Co4SiGe [P4/mmm] | optB86b-vdW (remark: doubtful) | net spin moment: 0.12 μB/atom
ZrSc₂Fe₃Pt₆ [C2/m] | HSE06 hybrid DFT | net spin moment: 0.70 μB/atom
Nb₃CrC₄ [Pm3̄m], (001) in-plane biaxial strain of -1% | AM05 | net spin moment: 0.25 μB/atom
VSeBr [P2₁/m], at p = 6 GPa | r2SCAN+D3(BJ)+SOC | net spin moment: 0.67 μB/atom
Cd₂MnO₃ [P6₃mc] | DFT (PBEsol) (remark: not the ground state) | net spin moment: 0.80 μB/atom
Ru₂Cu [P6̄m2], constrained to the Ru₂Rh lattice | DFT (PBEsol) | net spin moment: 0.08 μB/atom
BeHgMnSe₃ [Imm2] | PBEsol+SOC (remark: not the ground state) | net spin moment: 0.83 μB/atom
MnWO₄ [P1̄] | r2SCAN meta-GGA (remark: not the ground state; doubtful: two programs disagree under PBEsol) | net spin moment: 0.83 μB/atom
YCuMnGe₂ [I4̄m2], ε_[110] = -1.5%, uniaxial | PBEsol+SOC | net spin moment: 0.65 μB/atom
Y2MoWO8 [C2] | DFT (PBEsol) | net spin moment: 0.15 μB/atom
Cu3AlNi2O6 [C2/m] | DFT (PBEsol) (remark: doubtful: it relaxed to a cell whose proportions differ from the given one's by over 8%) | net spin moment: 0.17 μB/atom
NiCu [Pmmn] | DFT (PBEsol) | net spin moment: 0.11 μB/atom